crystal, symmetry, theory, result
Pa₂Se₇U₂, "Imm2, no. 44", DFT (r2SCAN), largest spin moment within a sphere 2.55 μB
AlAu₄Ti, "C2/m, no. 12", DFT (r2SCAN), states at the Fermi level 0.28 per eV per atom
MoNiP₈, "P3̄1c, no. 163", DFT (r2SCAN), states at the Fermi level 0.14 per eV per atom
Ca₂Ge₄Ir₃Zn, "P4̄m2, no. 115", DFT (r2SCAN), interband ε2 (3 eV) 8.0; interband ε2 (5 eV) 6.5